First-principles data

| Formula | Symmetry | Method | Remark | Result |
|---|---|---|---|---|
| Fm-3m K2O(111)/I4/mmm Ca4P2O(101) | - | r2SCAN+rVV10 with HSE06 band edges | - | hole barrier from K2O into Ca4P2O -1.42 eV; electron barrier from Ca4P2O into K2O -0.245 eV |
| AlxGa1−xN (x = 0.1875)/AlxGa1−xN (x = 0.75) heterojunction, pseudomorphic on Al0.75Ga0.25N(10−10) | - | HSE06+SOC | - | electron barrier from Al0.1875Ga0.8125N into Al0.75Ga0.25N 0.633 eV; computed band gap of Al0.1875Ga0.8125N 3.79 eV; computed band gap of Al0.75Ga0.25N 4.93 eV |
| P4_2/mnm TiO2(110)/P2_1/m HfS3(001) | - | r2SCAN+rVV10 | - | interfacial work of separation 0.259 J/m2; minimum atom–atom distance between film and substrate 2.90 Å; interface dipole barrier -0.108 eV |
| Fm-3m SrS(100)/P6_3/mmc LaSeF(10-10) | - | r2SCAN+rVV10 with HSE06 band edges | - | hole barrier from SrS into LaSeF 0.0245 eV; electron barrier from LaSeF into SrS 0.993 eV |
| R-3m Pt3Te4(0001) on P63mc AlN(10-10) | - | r2SCAN+rVV10 | - | minimum atom–atom distance between film and substrate 2.81 Å; interface dipole barrier -0.0868 eV |
| VTa2TiC2 | P3m1 | r²SCAN | - | mass per unit volume 10.42 g/cm^3; energy relative to competing phases 94 meV/atom; energy of cohesion 7.38 eV/atom; electronic density of states at the Fermi level N(EF) 0.52 per eV per atom |
| Fm-3m NiSi2(111)/Fm-3m NaF(100) | - | r2SCAN+rVV10 | - | minimum atom–atom distance between film and substrate 1.86 Å; interface dipole barrier 2.83 eV |
| Pa2HfSiN2 | Pmmn | r²SCAN | - | formation energy from the elements -1.44 eV/atom |
| Fm-3m KCl(100) on Cmcm CaPtO3(011) | - | r2SCAN+rVV10 with HSE06 band edges | - | hole barrier from KCl into CaPtO3 -1.56 eV; electron barrier from CaPtO3 into KCl 1.92 eV |
| F-43m TiPtSn(110)/P6_3/mmc BN(0001) | - | r2SCAN+rVV10 with HSE06 band edges | - | hole barrier from TiPtSn into BN 2.49 eV; electron barrier from BN into TiPtSn -1.82 eV |
| F-43m ZnSe(100) on R-3m NaHoS2(10-14) | - | r2SCAN+rVV10 with HSE06 band edges | 4f levels left out | hole barrier from ZnSe into NaHoS2 0.895 eV; electron barrier from NaHoS2 into ZnSe 0.126 eV |
| Fm-3m Mg2Si(110) on Pm-3m CsBr(110), fit 2 | - | r2SCAN+rVV10 with HSE06 band edges | - | hole barrier from Mg2Si into CsBr 3.99 eV; electron barrier from CsBr into Mg2Si -1.03 eV |
| P4_2/n Ag4SiO4(101)/P2_1/c Ba2Bi2O5(10-1) | - | r2SCAN+rVV10 with HSE06 band edges | - | hole barrier from Ag4SiO4 into Ba2Bi2O5 0.130 eV; electron barrier from Ba2Bi2O5 into Ag4SiO4 -0.801 eV |
| Pm-3m PrB6(111)/P-3m1 La2O3(0001), fit 2 | - | r2SCAN+rVV10 | - | minimum atom–atom distance between film and substrate 1.54 Å; interface dipole barrier 1.08 eV |
| R-3m KYS2(10-14)/R-3m RbTmS2(10-14) | - | r2SCAN+rVV10 | - | interfacial work of separation 1.06 J/m2; minimum atom–atom distance between film and substrate 2.74 Å; interface dipole barrier 0.181 eV |
| CoReV2 | P4/mmm | r²SCAN | - | rigidity modulus 127 GPa; elastic modulus 325 GPa |